compound, space group, case, method, remark, result
Co3Sn2S2(10-11) slab, R-3m, "CoSn-terminated, with S beneath", r2SCAN, -, vacuum work function 4.28 eV
orthorhombic SnSe, Pnma, antimony substitutional on tin, HSE06, further charges may be stable, transition level ε(0/+1) measured from the VBM 1.04 eV; transition level ε(0/+1) measured down from the CBM 0.00 eV
Rb3NpO4(OH)2·H2O, P21/c, "(001) surface, ending in Rb over O, from the bulk band edges", HSE06, -, ionization potential 5.85 eV
β-Ga2O3, -, complex formed by a native oxygen interstitial and a hafnium substitutional on gallium, r2SCAN, -, transition level ε(+1/+2) measured from the VBM 0.02 eV; transition level ε(-1/+1) measured from the VBM 1.54 eV
LaSb3O9(100) slab, Cmcm, "terminated by 2 O, with LaSb3O5 beneath, from the bulk band edges", r2SCAN, -, ionization potential 7.75 eV
Ta2Ru, I4/mmm, -, r2SCAN, -, mean atomic volume 16.5 Å³ per atom
A15 V3Ir(100) slab, -, "terminated by a half-occupied layer of V, with V2Ir beneath", r2SCAN, -, vacuum work function 4.38 eV
Ba2Sc2(B2O5)(BO3)2, C2/c, self-trapped hole, r2SCAN, -, energy gain upon self-trapping 0.71 eV; energy level above the valence band maximum 2.04 eV; energy cost of the lattice distortion 1.33 eV; hopping activation energy Ea 0.31 eV
Ag3HfF7(010) slab, Cm, "AgF-terminated, with F beneath, from the bulk band edges", HSE06, -, EA 4.18 eV
TiSn7O16, Immm, "hydrogen interstitial, in the growth that favours it most", r2SCAN with HSE06 band edges, further charges may be stable, formation energy for EF in the middle of the band gap -0.33 eV
CdGeAsP(001) slab, Cc, "terminated by a half-occupied layer of AsP, with CdGe beneath, from the bulk band edges", r2SCAN, -, ionization potential 5.22 eV
C16H16O5S, P-1, "hydrogen monovacancy, site 2i at 0.14 0.72 0.47", r2SCAN+rVV10 with HSE06 band edges, "From another starting structure this defect rearranged the whole cell, so a lower form exists, its energies are upper limits, and its levels may be wrong", transition level ε(0/+1) measured from the VBM 1.59 eV; transition level ε(0/+1) measured down from the CBM 2.21 eV; transition level ε(-1/0) measured from the VBM 2.70 eV; transition level ε(-1/0) measured down from the CBM 1.11 eV
Hf3ZrO8, P1, Nd on Zr's site, HSE06, further charges may be stable; 4f levels left out, transition level ε(-1/+1) measured from the VBM 0.63 eV; transition level ε(-1/+1) measured down from the CBM 5.15 eV
kagome FeSn(10-11) slab, P6/mmm, "terminated by a half-occupied layer of Fe, with Sn beneath", r2SCAN, -, surface formation energy 1.22 J/m2
HoMgSn(001) slab, I4/mmm, "Ho-terminated, with Sn beneath", r2SCAN, -, "shift of the outer Ho atoms toward the vacuum, relative to the slab midplane -0.12 Å"
CdGaON, Pca21, fluorine substitutional on oxygen, HSE06, -, transition level ε(0/+1) measured from the VBM 1.63 eV; transition level ε(0/+1) measured down from the CBM 0.02 eV
ZnInAlO4, Cmcm, "(110) surface, ending in ZnAl over O, from the bulk band edges", HSE06, -, ionization potential 7.08 eV
CuBS1.25Se0.75, I-42d, random alloy, r2SCAN, -, mean first-shell distance R for B–S pairs 1.96 Å; mean first-shell distance R for B–Se pairs 2.08 Å
La6AsTe3S2(131) slab, C2/m, "terminated by 3 La, with AsTe3S2 beneath", r2SCAN+rVV10, -, half the trace of the surface stress tensor (tensile positive) 1.1 N/m
Zr3Cu4Si4(001) slab, Immm, "ZrSi2-terminated, with Zr beneath", r2SCAN, -, vacuum work function 4.48 eV
Ba8Al10O5(BO3)12, P-1, "boron monovacancy, site 2i at 0.07 0.43 0.33, in the growth that favours it most", r2SCAN with HSE06 band edges, further charges may be stable, formation energy for EF in the middle of the band gap 3.77 eV
SnB4O7, Pmn21, native oxygen interstitial, r2SCAN with HSE06 band edges, further charges may be stable, zero-phonon transition energy for hole capture by the q = -2 defect 2.62 eV; Franck-Condon shift dFC for capture of a hole by a center of charge -2 2.13 eV
Ca5MgIn4(100) slab, P4/mmm, "MgIn4-terminated, with 5 Ca beneath", r2SCAN, -, vacuum work function 3.87 eV
BaYAgSe3, Cmcm, zirconium substitutional on yttrium, r2SCAN+rVV10 with HSE06 band edges, further charges may be stable, transition level ε(0/+1) measured from the VBM 1.42 eV; transition level ε(0/+1) measured down from the CBM 0.66 eV
YAu3(010) slab, Pmmn, "terminated by a half-occupied layer of Au, with a half-occupied layer of Au and YAu beneath", r2SCAN, -, half the trace of the surface stress tensor (tensile positive) 1.0 N/m
tetragonal YNbO4(001) slab, I41/a, "terminated by 2 O, with YNb beneath, from the bulk band edges", r2SCAN, -, EA 3.36 eV
Na3Sn2ClF6, R-3c, "sodium monovacancy, site 12c at 0 0 0.18", HSE06, -, transition level ε(-1/+1) measured from the VBM 1.64 eV; transition level ε(-1/+1) measured down from the CBM 2.59 eV
Ta3Ge(101) slab, I-4, "Ge-terminated, with Ge, Ta and Ta beneath", r2SCAN, -, vacuum work function 4.59 eV
K4CdCl6(01-12) slab, R-3c, "Cl-terminated, with 2 K beneath, from the bulk band edges", r2SCAN+rVV10, -, ionization potential 7.25 eV
ZnO, -, complex formed by the hydrogen interstitial and the hydrogen interstitial, HSE06, -, spin magnetic moment in the +2 charge state 0 μB; spin magnetic moment in the 0 charge state 0 μB
Mg8B5N10I, Imma, "nitrogen antisite on the boron site, site 8h at 0 0.04 0.65, in the growth that favours it most", r2SCAN with HSE06 band edges, further charges may be stable, "defect formation energy ΔHD,q (q = +2, EF = EV) 0.26 eV; defect formation energy ΔHD,q (q = +1, EF = EV) 1.96 eV; defect formation energy ΔHD,q (q = 0, EF = EV) 3.97 eV"
Ba2CoUO6, Fm-3m, "(111) surface, ending in half a plane of Co over BaO3, from the bulk band edges", r2SCAN+U, -, EA 2.68 eV